Cr3NiRh4 in I4/mmm by r2SCAN => PDOS(E_F) of chromium 3d orbitals per eV per atom of Cr 0.91, PDOS(E_F) of nickel 3d orbitals per eV per atom of Ni 1.58, PDOS(E_F) of rhodium 4d orbitals per eV per atom of Rh 0.89
ordered HgTe0.25Se0.25S0.5 in I-42m by r²SCAN+rVV10 => PDOS(E_F) of mercury 5d orbitals per eV per atom of Hg 0.001, PDOS(E_F) of tellurium 5s orbitals per eV per atom of Te 0.00, PDOS(E_F) of tellurium 5p orbitals per eV per atom of Te 0.014, PDOS(E_F) of selenium 4p orbitals per eV per atom of Se 0.013, PDOS(E_F) of sulfur 3p orbitals per eV per atom of S 0.008
MnFeGe in P-3m1 by r2SCAN => PDOS(E_F) of manganese 3d orbitals per eV per atom of Mn 0.52, PDOS(E_F) of iron 3d orbitals per eV per atom of Fe 0.80, PDOS(E_F) of germanium 4s orbitals per eV per atom of Ge 0.036, PDOS(E_F) of germanium 4p orbitals per eV per atom of Ge 0.21
c-TiS2 by r2SCAN => PDOS(E_F) of titanium 3d orbitals per eV per atom of Ti 0.037, PDOS(E_F) of sulfur 3p orbitals per eV per atom of S 0.019
Ag6S2F3 in P-1 by r2SCAN => PDOS(E_F) of silver 4d orbitals per eV per atom of Ag 0.26, PDOS(E_F) of sulfur 3p orbitals per eV per atom of S 0.76, PDOS(E_F) of fluorine 2p orbitals per eV per atom of F 0.13
SrTi8S16 in P-3m1 by r²SCAN+rVV10 => PDOS(E_F) of strontium 4d orbitals per eV per atom of Sr 0.065, PDOS(E_F) of titanium 3d orbitals per eV per atom of Ti 1.06, PDOS(E_F) of sulfur 3p orbitals per eV per atom of S 0.10
U2IrC2 in I4/mmm by r2SCAN => PDOS(E_F) of uranium 6d orbitals per eV per atom of U 0.22, PDOS(E_F) of uranium 5f orbitals per eV per atom of U 1.24, PDOS(E_F) of iridium 5d orbitals per eV per atom of Ir 0.15, PDOS(E_F) of carbon 2p orbitals per eV per atom of C 0.074
ZrAuAl2 in Cmcm by r2SCAN => PDOS(E_F) of zirconium 4d orbitals per eV per atom of Zr 1.35, PDOS(E_F) of gold 5d orbitals per eV per atom of Au 0.15, PDOS(E_F) of aluminum 3p orbitals per eV per atom of Al 0.26